formula, symmetry, measured, functional, remark, result
Pd4Se3S5, "P3m1, no. 156", -, r²SCAN+rVV10, doubtful: it includes the strain energy of another functional's geometry, E_f -0.32 eV atom⁻¹
Al3P2As, "C222, no. 21", -, PBEsol, -, "directionally averaged hole effective mass (harmonic mean) 0.305 m_0; isotropic shear modulus μ (Hill approximation) 43.61 GPa; VRH-averaged elastic modulus E 111.1 GPa; isotropic Poisson ratio (VRH) 0.274; hardness (Vickers, empirical estimate) 6.585 GPa"
Cs2AsCl5, "I4mm, no. 107", -, vdW-DF-cx, -, volume 33.4 Å^3/atom
CsBiS2, "R-3m, no. 166", "CsBiS2 (β, CsSbS2 type, P21/c): band gap 1.43 eV", HSE06, -, computed minimum direct band gap 2.390 eV